Calculated properties

(010)-oriented monoclinic ordered SnSe0.25Te0.75 surface (P2/c), 8.8 Å thick by DFT (r2SCAN) -> IP 4.4 eV
orthorhombic cobalt phosphoselenide (Pca2_1), arsenic dopant on a phosphorus site (As(P)), site fraction 1/8 by SevenNet-0 (machine-learned potential) -> ΔE_sub 0.5 eV
PtNiF2 (R-3m), (11-20) surface, 8.4 Å film by HSE12 -> magnetic moment per atom 0.6 μ_B/atom
(010)-oriented orthorhombic CaMg5Ag2 surface (Immm), 4.3 Å thick by hybrid DFT (HSE06) -> calculated energy gap 0.0 eV
Ca4AuSnN2 (Amm2), (010) surface, 8.7 Å film by HSEsol -> work function Φ 3.1 eV
monoclinic Sr2PdZn5 (P2_1/m) by optB88-vdW -> density of states within about 0.4 eV of the Fermi energy 0.480 states/eV per atom
Ga8PAs7 (Cm), Si substituting for Ga (site 2 of 8), 1 in 16 by DFT (r2SCAN) (remark: doubtful) -> ΔE_sub 1.6 eV
orthorhombic Zr4GaC2 (Cmcm), tantalum dopant on a zirconium site (Ta(Zr)) (4-fold site), site fraction 1/24 by hybrid DFT (HSE06) -> ΔE_sub 0.9 eV
TiTaRuAl5 (P4/mmm), neutral H interstitial, 32-atom cell, from the pure elements by DFT-LDA (remark: doubtful: it includes the strain energy of another functional's geometry) -> ΔEf -0.2 eV
rhombohedral Ir2CoAl4 (R-3m) by PBEsol+DMFT -> largest long-lived d-shell local moment in the paramagnetic state 0.243 μB, maximum instantaneous local moment of a d shell 1.364 μB
rhombohedral titanium ditelluride (R-3m) by DFT-LDA -> density of states within about 0.4 eV of the Fermi energy 0.545 states/eV per atom
orthorhombic VRuFePt (Pmmm), neutral vanadium on the iron site, 32 atoms per supercell, pure elements as reference by PET-OMat-S (machine-learned potential) -> ΔEf -0.2 eV
(110)-oriented cubic K2NaIrH6 surface (Fm-3m), 8.5 Å thick by DFT (PBEsol) -> electron affinity χ 2.4 eV
tetragonal AgBiSTe (P4/nmm), titanium dopant on a bismuth site (Ti(Bi)), site fraction 1/8 by HISS -> total magnetization of the cell 0.992 μB, largest local magnetic moment (spin contribution) 0.919 μB
(10-11)-oriented rhombohedral Ti2V2W3 surface (R-3m), 3.7 Å thick by DFT (r2SCAN) -> density of states within about 0.2 eV of the Fermi energy 1.642 states/eV per atom
Ba2LaNbO6 (C2/m), In substituting for Nb, 1 in 4 by DD-RSH-CAM (remark: doubtful) -> total magnetization of the cell 0.500 μB, largest local magnetic moment (spin contribution) 0.482 μB